DFT (r2SCAN) gives Cs2RbMoO3F3 in R3m an in-plane strain for the best match to the Si(111) substrate without symmetry breaking of 2.1 %, an area of the smallest cell lattice-matched to silicon (111) to within 2% of 128 Å², a misfit strain for the best simple symmetry-preserving match to Si(111) of 2.1 % and a strain ε at the optimal simple lattice match with Si(111) of 2.1 %.